DFT results

Task: estimate the r²SCAN+rVV10 result for a titanium substitutional on indium (TiIn) in In₃AlAs₄ (space group P-43m, #215) (ordered alloy).
Answer: no. of unpaired electrons for defect charge +1 0.0, no. of unpaired electrons for defect charge 0 1 and Ti site-projected magnetic moment inside the PAW augmentation sphere, defect charge 0 0.90 μ_B

Q: What does r2SCAN give for iron in an interstitial position (Feᵢ) in elemental silicon (Si) (at the lowest point of the migration energy curve) (remark: this method missed its lab check)?
A: The diagonal component of the isotropic elastic dipole tensor, P11 = P22 = P33 (charge state 0, positive for lattice expansion) is 0.1 eV.

Task: estimate the r²SCAN on r²SCAN+rVV10 geometries result for a surface N atom (bonded to 2 H and Si; level with the surface's top heavy atom; one of 2 alike) of amorphous Si2N2O with 1.7 NH2, 3.4 OH and 3.4 NH per nm² (remark: one small patch, and a learned potential made the glass; the surface is metastable, as it has a lower form).
Answer: ground-state QTAIM charge of N -1.65 e, final-state partial charge on N from Bader analysis, including the charge of the core hole -1.43 e and range of initial-state N 1s core-level shifts among like atoms (max − min) 0.15 eV

Task: estimate the rev-vdW-DF2 result for substitutional Cu at a top-layer Ni site of the Ni-terminated δ-Ni₂Si(100) surface (indexed with b < a < c) (remark: this method missed its lab check on pure metals).
Answer: segregation energy relative to the equivalent site 4.4 Å below the surface (negative if this site is favored) -0.58 eV

Q: What does transition-state theory on rev-vdW-DF2//r²SCAN+rVV10 (no better than guessing on published processes) give for the initial uptake of MoCl5 after the inhibitor 1,3-dimethylimidazol-2-ylidene (100 Pa; a layer with a one-molecule gap in each cell wherever it stays) on bare TiN(100) versus amorphous SiO2 with 4.1 OH per nm² (precursor at 10 Pa) (remark: this method missed its lab check on sticking probabilities; first steps on ideal surfaces, not a film's selectivity; one patch of a glass that a learned potential made; the slab has a lower form; this approach missed its lab check on selectivity; uptake on SiO2 may be too low; uptake on TiN(100) may be too high)?
A: The log₁₀(r(TiN(100))/r(SiO₂)), T = 250 °C is 2.0, the log₁₀(r(TiN(100))/r(SiO₂)), T = 400 °C is 2.5 and the log₁₀(r(TiN(100))/r(SiO₂)), T = 550 °C is 2.8.

Q: What does r²SCAN-D4//ωB97X-D3(BJ) give for the gas-phase dissociative electron attachment e⁻ + AlH(OSiH3) → AlH⁻ + SiH3O (remark: not checked against measurements)?
A: The thermochemical threshold at 0 K is 4.03 eV.

Task: estimate the HSE06 result for F on Te's site in free-standing monolayer 2H-MoTe2 (remark: a lower bound, as the guest's own compounds aren't counted; not checked against measurements).
Answer: defect formation energy in the neutral charge state, Mo-rich limit, F₂ gas as the F reservoir -1.40 eV and defect formation energy in the neutral charge state, Te-rich limit, F₂ gas as the F reservoir -0.90 eV

Q: What does rev-vdW-DF2//r²SCAN+rVV10 give for InP (110) surface, bare before adsorption, with 5.4 × 10¹⁴ F atoms/cm² adsorbed (surface unit cell of 1.47 nm²) (remark: a rebuilt layer, which a real surface needn't reach; r2SCAN+rVV10 missed its lab check on level shifts)?
A: The vacuum level shift relative to the unmodified surface, referenced to the electrostatic potential deep in the slab is 0.49 eV.

Q: What does r2SCAN give for polar o-phase (Pca21) ZrO₂ containing uncompensated O vacancies at a site concentration of 4.69% (fully relaxed Zr₃₂O₆₁ supercell) (remark: not checked against measurements)?
A: The unit-cell parameter a is 5.281 Å, the unit-cell dimension along the b axis is 5.076 Å and the c-axis lattice constant is 5.070 Å.

Q: What does ωB97M-V/SMD//B3LYP-D4 give for H₂O₂ + Si(GeH₃)(SiH₃)₂(SiH₂OH) → H₂O + Si(GeH₃)(SiH₃)₂(OSiH₂OH) (in water) (solutes in molecular (undissociated) form, 1 M in pure water, implicit solvation only) (remark: checked against only a few measurements)?
A: The reaction free energy at 25 °C is -498.9 kJ mol⁻¹ and the change in electronic energy on reaction is -515.3 kJ mol⁻¹.

Task: estimate the HISS result for a vacancy of Ga in zinc-blende GaAs (space group F-43m) (net spin 2 μB at charge -1 and 1 μB at charge -2) (remark: such values missed their lab check).
Answer: lattice relaxation energy in charge state -1, starting from the relaxed structure of charge state -2 0.21 eV, S (q = -1, from the q = -2 geometry) 16, effective phonon energy ħΩ in charge state -1, along the -1/-2 configuration coordinate 12 meV, lattice relaxation energy in charge state -2, starting from the relaxed structure of charge state -1 0.33 eV, S (q = -2, from the q = -1 geometry) 23 and effective phonon energy ħΩ in charge state -2, along the -1/-2 configuration coordinate 14 meV

Task: estimate the vdW-DF2 result for SF₆ adsorbed on the clean RuAl(110) surface (coverage 1.00 per nm², reacted: split into SF3 (on Ru), 2 × F (on Al and Ru) and F (on Al), 3 S-F bonds opened) (remark: the same calculation in r2SCAN+rVV10 missed its lab check; other products may be lower).
Answer: E_ads for reactive adsorption from the gas phase (negative if exothermic) -6.60 eV

Q: What does PBEsol ΔSCF on r²SCAN+rVV10 geometries give for a C atom (bonded to 3 H and C; one of 2 alike) of intact adsorbed iPrOH on surface-hydroxylated m-HfO₂(-111) (2.3 OH_t and 2.3 OH_br per nm²) (coverage = 0.76/nm2) (remark: its lab check passed, but had no case like this)?
A: The C 1s binding energy (referenced to the vacuum level of the adsorbate-free surface, calibrated to one measured line) is 290.16 eV.

Q: What does scalar-relativistic MP2 give for an isolated Ne⁰–Re⁰ atom pair (state: lowest found, energy reference: free atoms) (remark: not checked against measurements; lacks spin-orbit coupling, which matters here)?
A: The V(r = 0.9 Å) is 124.2 eV, the V(r = 1 Å) is 79.99 eV, the V(r = 1.1 Å) is 51.91 eV, the V(r = 1.2 Å) is 34.16 eV, the V(r = 1.3 Å) is 22.32 eV and the V(r = 1.4 Å) is 14.78 eV.

Q: What does r²SCAN+rVV10//rev-vdW-DF2 give for cyclo[C(CCH)CCHCHCHCH]* → cyclo[C(C)CCHCHCHCH]* + CH* on the Ru(10-15) surface (remark: the same calculation in rev-vdW-DF2 missed its lab check)?
A: The activation energy (Ea) relative to the adsorbed reactant state is 0.96 eV.

Q: What does HSE06 at r²SCAN's lattice give for C on Si's site next to Cl on C's site in 4H-SiC (space group P63mc) (4H polytype, charge +1, Cs symmetry)?
A: The ⟨d(C–C)⟩ over 3 C neighbors of the defect C is 1.606 Å.

Q: What does LAK on r²SCAN geometries give for an In atom (bonded to 5 O; 3.09 Å from the defect) at an O vacancy holding one H (charge +1; as H on metal; the missing O was bonded to 3 In and 1 Zn; nearest metals In at 1.9 Å, Zn at 2.0 Å, In at 2.5 Å, In at 3.1 Å and Zn at 3.5 Å) in amorphous In-Ga-Zn oxide (In:Ga:Zn = 4:2:3) (remark: such values missed their lab check, which had only other elements; a learned potential made the glass)?
A: The nuclear quadrupole interaction constant C_Q(¹¹⁵In) is -290 MHz.

Q: What does HSE06 give for interstitial H near the interface of amorphous HfO2 on amorphous InGaZn4O7 (0.7 Å into the amorphous HfO2 from interface 2, bonded to 1 O at charge +1, bonded to 1 In + 1 Zn at charge -1) (remark: one site in one model; one charge is only metastable; its depth differs with its charge; this method missed its lab check; includes rebonding)?
A: The mass-weighted displacement ΔQ between charge states +1 and -1 is 10.3 amu^½ Å.

Q: What does ωB97M-V//ωB97X-D3(BJ) give for the gas-phase dissociative ionization e⁻ + Nb(NtBu)Br → Nb(NtBu)⁺ + Br + 2 e⁻ (remark: not checked against measurements)?
A: The thermochemical threshold at 0 K is 10.35 eV.

Task: estimate the r²SCAN + spin-orbit coupling result for ZrRhGa (space group P-62m, #189) (at the r2SCAN equilibrium geometry).
Answer: G/A (ballistic) across (0001) 0.557 ×10¹⁵ S/m², G/A (ballistic) across (10-10) 0.305 ×10¹⁵ S/m², G/A (ballistic) across (11-20) 0.307 ×10¹⁵ S/m² and G/A (ballistic) across (10-11) 0.520 ×10¹⁵ S/m²

Task: estimate the r²SCAN+rVV10 result for Hf-substituted wurtzite Al₀.₇₅Sc₀.₂₅N (cation-site fraction 6.25%) with compensating cation vacancies (cation-site fraction 2.08%) ((0001) film, equibiaxial strain -2%, one SQS realization (Al₃₂Sc₁₂Hf₃N₄₈), single polarization domain) (remark: not checked against measurements).
Answer: C11 322 GPa, C12 170 GPa, C13 132 GPa, C33 247 GPa and C44 93 GPa

Task: estimate the scalar-relativistic ωB97M-V result for an isolated Br⁰–Br⁰ atom pair (state: lowest found, energy reference: free atoms) (remark: not checked against measurements).
Answer: V(r = 1.3 Å) 43.84 eV, V(r = 1.4 Å) 27.76 eV, V(r = 1.5 Å) 16.96 eV, V(r = 1.6 Å) 9.778 eV, V(r = 1.8 Å) 1.982 eV and V(r = 2 Å) -1.116 eV

Task: estimate the harmonic transition-state theory on optB88-vdW//rev-vdW-DF2 result for the reaction Cu(dmap)2* → Cu(CH3N(CH3)CH2CH(CH2)O)(dmap)* + H* on Al-terminated θ-CuAl2(001) (dmap: 1-dimethylamino-2-propoxide) (remark: the same calculation in rev-vdW-DF2 missed its lab check on barriers).
Answer: log10(k1/s⁻¹), forward step, T = 200 °C -3.2, log10(k1/s⁻¹), forward step, T = 300 °C -0.4, log10(k1/s⁻¹), forward step, T = 400 °C 1.5 and log10 of the reactive uptake coefficient per gas-surface collision at T = 300 °C 0.0

Task: estimate the HSE06 on r²SCAN geometries result for an H on metal at an O vacancy holding two H (charge 0) in amorphous mixed oxide of indium, gallium and zinc in the atomic proportions 2:1:1 (remark: such values missed their lab check, which had only other elements; a learned potential made the glass; some sites include a lasting rearrangement of the glass).
Answer: arithmetic mean of the ²H C_Q magnitudes at 12 sites 0.060 MHz, ²H C_Q magnitude (min. of 12 sites) 0.027 MHz, largest absolute ²H quadrupole coupling constant C_Q among 12 sites 0.092 MHz and 1σ variation over 12 sites in the unsigned ²H NMR quadrupolar coupling C_Q 0.023 MHz